Relaxed structures from a DFT study of these cases, among others:
- the reaction 1/2 F2(g) → F(surface) on Ir(111), with a quarter layer of O in fcc hollows (2×2), after adsorbing 3.9 F per nm²
- the reaction F(g) → F(surface) on Ir(111), with a quarter layer of O in fcc hollows (2×2), after adsorbing 3.9 F per nm²
- the reaction HF(g) → F(surface) + 1/2 H2(g) on Ir(111), with a quarter layer of O in fcc hollows (2×2), after adsorbing 3.9 F per nm²
- the removal of one surface atom as IrF(g) on Ir(111), with a quarter layer of O in fcc hollows (2×2), after adsorbing 3.9 F per nm²
- the removal of one surface atom as Ir(g) on Ir(111), with a quarter layer of O in fcc hollows (2×2)
- the reaction 1/2 F2(g) → F(surface) on Ir(111), with a quarter layer of O in fcc hollows (2×2), after adsorbing 7.9 F per nm²
- the reaction F(g) → F(surface) on Ir(111), with a quarter layer of O in fcc hollows (2×2), after adsorbing 7.9 F per nm²
- the reaction HF(g) → F(surface) + 1/2 H2(g) on Ir(111), with a quarter layer of O in fcc hollows (2×2), after adsorbing 7.9 F per nm²

They can include metastable forms and reference structures, such as a clean host or a free molecule. Learned potentials proposed many of the starting structures, and made any amorphous part.

The surface at one coverage (F4Ir64O4), relaxed in r2SCAN+rVV10 with the first 32 atoms held:
72
Lattice="10.8437 0 0 -5.4218 9.3909 0 0 0 27" pbc="T T F"
Ir 0 1.565 2
Ir 2.711 1.565 2
Ir 5.422 1.565 2
Ir 8.133 1.565 2
Ir -1.355 3.913 2
Ir 1.355 3.913 2
Ir 4.066 3.913 2
Ir 6.777 3.913 2
Ir -2.711 6.261 2
Ir 0 6.261 2
Ir 2.711 6.261 2
Ir 5.422 6.261 2
Ir -4.066 8.608 2
Ir -1.355 8.608 2
Ir 1.355 8.608 2
Ir 4.066 8.608 2
Ir 1.355 0.783 4.213
Ir 4.066 0.783 4.213
Ir 6.777 0.783 4.213
Ir 9.488 0.783 4.213
Ir 0 3.13 4.213
Ir 2.711 3.13 4.213
Ir 5.422 3.13 4.213
Ir 8.133 3.13 4.213
Ir -1.356 5.478 4.213
Ir 1.355 5.478 4.213
Ir 4.066 5.478 4.213
Ir 6.777 5.478 4.213
Ir -2.711 7.826 4.213
Ir 0 7.826 4.213
Ir 2.711 7.826 4.213
Ir 5.422 7.826 4.213
Ir 1.353 2.349 6.386
Ir 6.775 2.349 6.386
Ir -1.357 2.361 6.394
Ir 4.065 2.361 6.394
Ir -2.7 4.689 6.395
Ir -0.012 4.69 6.394
Ir 2.721 4.689 6.395
Ir 5.409 4.69 6.394
Ir -1.358 7.045 6.386
Ir 4.064 7.045 6.386
Ir -4.068 7.056 6.394
Ir 1.354 7.056 6.394
Ir -5.411 9.385 6.395
Ir -2.723 9.386 6.394
Ir 0.01 9.385 6.395
Ir 2.699 9.386 6.394
Ir 0.072 1.607 8.622
Ir 2.638 1.607 8.623
Ir 5.494 1.607 8.622
Ir 8.06 1.607 8.623
Ir 1.355 3.83 8.622
Ir 6.777 3.83 8.622
Ir -1.355 3.913 8.603
Ir 4.066 3.913 8.603
Ir -2.639 6.303 8.622
Ir -0.073 6.303 8.623
Ir 2.783 6.303 8.622
Ir 5.349 6.303 8.623
Ir -1.356 8.525 8.622
Ir 4.066 8.525 8.622
Ir -4.066 8.608 8.603
Ir 1.355 8.608 8.603
O 4.066 0.783 9.779
O 9.488 0.783 9.778
O 1.355 5.478 9.778
O 6.777 5.478 9.779
F -1.356 3.913 10.534
F 4.066 3.915 10.534
F -4.068 8.609 10.534
F 1.357 8.609 10.534

The surface at one coverage (F8Ir64O4), relaxed in r2SCAN+rVV10 with the first 32 atoms held:
76
Lattice="10.8437 0 0 -5.4218 9.3909 0 0 0 27" pbc="T T F"
Ir 0 1.565 2
Ir 2.711 1.565 2
Ir 5.422 1.565 2
Ir 8.133 1.565 2
Ir -1.355 3.913 2
Ir 1.355 3.913 2
Ir 4.066 3.913 2
Ir 6.777 3.913 2
Ir -2.711 6.261 2
Ir 0 6.261 2
Ir 2.711 6.261 2
Ir 5.422 6.261 2
Ir -4.066 8.608 2
Ir -1.355 8.608 2
Ir 1.355 8.608 2
Ir 4.066 8.608 2
Ir 1.355 0.783 4.213
Ir 4.066 0.783 4.213
Ir 6.777 0.783 4.213
Ir 9.488 0.783 4.213
Ir 0 3.13 4.213
Ir 2.711 3.13 4.213
Ir 5.422 3.13 4.213
Ir 8.133 3.13 4.213
Ir -1.356 5.478 4.213
Ir 1.355 5.478 4.213
Ir 4.066 5.478 4.213
Ir 6.777 5.478 4.213
Ir -2.711 7.826 4.213
Ir 0 7.826 4.213
Ir 2.711 7.826 4.213
Ir 5.422 7.826 4.213
Ir -0.007 0.012 6.436
Ir 2.714 0.012 6.436
Ir 5.415 0.012 6.436
Ir 8.136 0.012 6.436
Ir 1.352 2.341 6.447
Ir 4.064 2.345 6.449
Ir 6.774 2.341 6.447
Ir 9.485 2.345 6.449
Ir 0.006 4.689 6.391
Ir 2.701 4.688 6.392
Ir 5.428 4.689 6.391
Ir 8.123 4.688 6.392
Ir -1.357 7.048 6.405
Ir 1.355 7.04 6.375
Ir 4.065 7.048 6.405
Ir 6.777 7.04 6.375
Ir -0.001 1.575 8.598
Ir 2.706 1.574 8.597
Ir 5.421 1.575 8.598
Ir 8.128 1.574 8.597
Ir 1.354 3.889 8.59
Ir 6.776 3.889 8.59
Ir -1.356 3.962 8.566
Ir 4.065 3.962 8.566
Ir -4.069 8.56 8.55
Ir -1.357 8.644 8.586
Ir 1.353 8.56 8.55
Ir 4.065 8.644 8.586
Ir -2.727 6.264 8.682
Ir 0.012 6.263 8.684
Ir 2.694 6.264 8.682
Ir 5.433 6.263 8.684
O -1.359 5.441 9.948
O 4.063 5.441 9.948
O -4.068 7.114 9.971
O 1.354 7.114 9.971
F -0.005 1.573 10.489
F 2.709 1.571 10.489
F 5.416 1.573 10.489
F 8.13 1.571 10.489
F 1.35 4.028 10.493
F 6.772 4.028 10.493
F -1.359 8.504 10.485
F 4.062 8.504 10.485

The surface at one coverage (F12Ir64O4, net moment 1.2 μB), relaxed in r2SCAN+rVV10 with the first 32 atoms held:
80
Lattice="10.8437 0 0 -5.4218 9.3909 0 0 0 27" pbc="T T F"
Ir 0 1.565 2
Ir 2.711 1.565 2
Ir 5.422 1.565 2
Ir 8.133 1.565 2
Ir -1.355 3.913 2
Ir 1.355 3.913 2
Ir 4.066 3.913 2
Ir 6.777 3.913 2
Ir -2.711 6.261 2
Ir 0 6.261 2
Ir 2.711 6.261 2
Ir 5.422 6.261 2
Ir -4.066 8.608 2
Ir -1.355 8.608 2
Ir 1.355 8.608 2
Ir 4.066 8.608 2
Ir 1.355 0.783 4.213
Ir 4.066 0.783 4.213
Ir 6.777 0.783 4.213
Ir 9.488 0.783 4.213
Ir 0 3.13 4.213
Ir 2.711 3.13 4.213
Ir 5.422 3.13 4.213
Ir 8.133 3.13 4.213
Ir -1.356 5.478 4.213
Ir 1.355 5.478 4.213
Ir 4.066 5.478 4.213
Ir 6.777 5.478 4.213
Ir -2.711 7.826 4.213
Ir 0 7.826 4.213
Ir 2.711 7.826 4.213
Ir 5.422 7.826 4.213
Ir 2.7 0.001 6.433
Ir 5.421 0.012 6.377
Ir 8.14 0.002 6.433
Ir 4.064 2.342 6.447
Ir 6.777 2.344 6.447
Ir -0.001 4.703 6.376
Ir 2.709 4.68 6.402
Ir 5.421 4.684 6.439
Ir 8.133 4.68 6.399
Ir -1.353 7.045 6.388
Ir 1.349 7.045 6.387
Ir 4.065 7.04 6.428
Ir 6.775 7.039 6.428
Ir 10.841 0 6.47
Ir -1.34 2.35 6.474
Ir 1.337 2.348 6.475
Ir 2.731 1.536 8.584
Ir 8.109 1.538 8.583
Ir 5.421 1.554 8.586
Ir 4.06 3.909 8.58
Ir 6.783 3.909 8.581
Ir -1.408 3.98 8.612
Ir 1.406 3.979 8.613
Ir 5.423 6.243 8.565
Ir -2.684 6.27 8.555
Ir 2.679 6.27 8.557
Ir -4.017 8.556 8.58
Ir -1.35 8.588 8.559
Ir 1.35 8.588 8.562
Ir 4.012 8.556 8.58
Ir -0.002 1.429 8.738
O -0.003 3.172 9.734
O -0.001 7.879 9.84
O -1.419 5.542 9.898
O 1.418 5.541 9.902
F 5.42 1.451 10.474
F 2.704 1.556 10.473
F 8.133 1.555 10.473
F 3.991 3.953 10.469
F 6.846 3.951 10.471
F 5.418 6.239 10.453
F -3.856 8.407 10.463
F 3.848 8.407 10.464
F -0.004 0.963 10.576
Ir -0.002 6.319 10.991
F -1.345 7.13 12.007
F 1.336 7.128 12.013
F -0.003 4.823 12.104

A gas (F3Ir, net moment 2 μB), relaxed in r2SCAN+rVV10:
4
F3Ir
Ir 0.001 -0.342 0.036
F 1.824 -0.566 0.075
F -0.004 1.493 -0.158
F -1.82 -0.584 0.048

The surface at one coverage (F16Ir64O4, net moment 0.1 μB), relaxed in r2SCAN+rVV10 with the first 32 atoms held:
84
Lattice="10.8437 0 0 -5.4218 9.3909 0 0 0 27" pbc="T T F"
Ir 0 1.565 2
Ir 2.711 1.565 2
Ir 5.422 1.565 2
Ir 8.133 1.565 2
Ir -1.355 3.913 2
Ir 1.355 3.913 2
Ir 4.066 3.913 2
Ir 6.777 3.913 2
Ir -2.711 6.261 2
Ir 0 6.261 2
Ir 2.711 6.261 2
Ir 5.422 6.261 2
Ir -4.066 8.608 2
Ir -1.355 8.608 2
Ir 1.355 8.608 2
Ir 4.066 8.608 2
Ir 1.355 0.783 4.213
Ir 4.066 0.783 4.213
Ir 6.777 0.783 4.213
Ir 9.488 0.783 4.213
Ir 0 3.13 4.213
Ir 2.711 3.13 4.213
Ir 5.422 3.13 4.213
Ir 8.133 3.13 4.213
Ir -1.356 5.478 4.213
Ir 1.355 5.478 4.213
Ir 4.066 5.478 4.213
Ir 6.777 5.478 4.213
Ir -2.711 7.826 4.213
Ir 0 7.826 4.213
Ir 2.711 7.826 4.213
Ir 5.422 7.826 4.213
Ir 1.349 2.343 6.384
Ir 4.086 2.318 6.398
Ir 6.782 2.327 6.414
Ir 9.456 2.338 6.416
Ir -0.02 4.695 6.415
Ir 2.703 4.707 6.427
Ir 5.427 4.691 6.415
Ir 8.128 4.69 6.421
Ir -4.051 7.035 6.437
Ir -1.357 7.04 6.428
Ir 1.343 7.039 6.437
Ir -2.695 9.375 6.421
Ir 0.003 9.39 6.383
Ir 2.691 9.381 6.384
Ir 5.435 9.365 6.383
Ir 4.034 7.049 6.455
Ir 4.051 3.915 8.55
Ir -2.724 6.258 8.538
Ir 0.078 1.55 8.555
Ir 2.656 1.53 8.581
Ir 5.43 1.559 8.632
Ir 8.127 1.573 8.624
Ir -1.339 3.921 8.598
Ir 1.364 3.862 8.553
Ir 6.758 3.897 8.603
Ir -0.033 6.235 8.568
Ir 2.686 6.171 8.617
Ir 5.414 6.286 8.588
Ir -4.041 8.584 8.555
Ir 4.171 8.69 8.589
F -0.058 8.13 9.06
F 2.458 8.066 9.473
O 4.01 0.977 9.761
O 9.57 0.865 9.883
F 6.778 1.023 10.118
F -2.646 6.325 10.431
O -1.304 3.873 10.504
O 6.714 3.929 10.513
F 2.721 5.88 10.501
F -3.91 8.639 10.451
F 1.316 3.654 10.636
F 4.109 3.693 10.615
F 0.017 6.15 10.644
F 5.416 6.25 10.646
Ir -0.119 4.494 11.764
Ir 5.524 4.562 11.758
F -0.203 2.952 12.799
F 5.587 3.022 12.795
F 1.242 5.186 12.805
F -1.393 5.289 12.846
F 4.157 5.26 12.785
F 6.787 5.364 12.848

The surface at one coverage (F24Ir64O4, net moment 0.7 μB), relaxed in r2SCAN+rVV10 with the first 32 atoms held:
92
Lattice="10.8437 0 0 -5.4218 9.3909 0 0 0 27" pbc="T T F"
Ir 0 1.565 2
Ir 2.711 1.565 2
Ir 5.422 1.565 2
Ir 8.133 1.565 2
Ir -1.355 3.913 2
Ir 1.355 3.913 2
Ir 4.066 3.913 2
Ir 6.777 3.913 2
Ir -2.711 6.261 2
Ir 0 6.261 2
Ir 2.711 6.261 2
Ir 5.422 6.261 2
Ir -4.066 8.608 2
Ir -1.355 8.608 2
Ir 1.355 8.608 2
Ir 4.066 8.608 2
Ir 1.355 0.783 4.213
Ir 4.066 0.783 4.213
Ir 6.777 0.783 4.213
Ir 9.488 0.783 4.213
Ir 0 3.13 4.213
Ir 2.711 3.13 4.213
Ir 5.422 3.13 4.213
Ir 8.133 3.13 4.213
Ir -1.356 5.478 4.213
Ir 1.355 5.478 4.213
Ir 4.066 5.478 4.213
Ir 6.777 5.478 4.213
Ir -2.711 7.826 4.213
Ir 0 7.826 4.213
Ir 2.711 7.826 4.213
Ir 5.422 7.826 4.213
Ir 4.102 7.069 6.34
Ir 0.005 0.014 6.401
Ir 8.164 0.022 6.372
Ir 1.336 2.344 6.431
Ir 9.492 2.339 6.403
Ir 4.077 2.372 6.442
Ir 6.819 2.367 6.356
Ir -2.706 4.701 6.392
Ir -0.017 4.678 6.411
Ir 2.728 4.708 6.441
Ir 5.463 4.721 6.357
Ir -4.064 7.049 6.394
Ir -1.387 7.033 6.413
Ir -2.722 9.382 6.424
Ir 5.41 0.005 6.453
Ir 1.356 7.057 6.451
F 4.207 7.126 8.412
F 8.367 0.097 8.491
Ir -0.079 1.524 8.527
F 7.069 2.512 8.466
Ir -1.459 3.85 8.515
F 5.667 4.851 8.467
Ir -2.822 6.188 8.51
Ir -4.181 8.559 8.515
Ir 2.612 1.503 8.623
Ir 5.215 1.455 8.628
Ir 3.845 3.791 8.649
Ir 2.423 6.119 8.643
Ir -0.137 6.189 8.584
Ir -1.489 8.563 8.64
Ir 1.244 3.838 8.663
Ir 1.091 8.475 8.665
F 5.75 8.005 10.04
F -3.188 6.002 10.336
F -0.22 1.388 10.39
F -1.717 3.771 10.51
O -1.679 8.427 10.526
F 5.664 1.971 10.56
F 4.262 4.172 10.617
O 1.283 3.943 10.692
F -0.274 6.117 10.696
F 2.657 6.323 10.683
F 1.231 8.609 10.725
F 2.797 1.47 10.819
F 8.171 1.32 11.038
Ir -0.259 4.447 11.807
Ir 2.716 4.692 11.836
Ir 6.626 0.856 11.931
F -3.965 8.898 11.865
Ir -2.195 9.328 12.09
O 4.953 0.434 12.429
F -0.35 2.839 12.694
F 3.011 3.174 12.836
O 1.155 5.173 12.788
F -1.616 5.17 12.869
F 3.926 5.654 12.89
F 6.743 2.376 13
F -1.989 7.827 13.161
F 2.147 9.255 13.183
F 2.649 0.84 13.623
